DFT results

- amorphous InZnO_x (In/Zn = 2/1), O atom (bonded to 1 In and 2 Zn at 1.90 to 2.19 Å), undefected host, quenched structure no. 7: r2SCAN with semicore states (remark: such values missed their lab check; a learned potential made the glass) oxygen-17 quadrupolar coupling C_Q -2.05 MHz
- amorphous SiOₓ (x = 1.75) containing one interstitial Ga atom, in charge state +3, E_F = (E_VBM + E_CBM)/2, averaged over the most favourable site per cell: PBEsol on r2SCAN geometries (remark: not checked against measurements; the glass is a bond-switching model) insertion energy relative to bulk Ga 6.52 eV, dissolution energy with respect to a free Ga atom 3.46 eV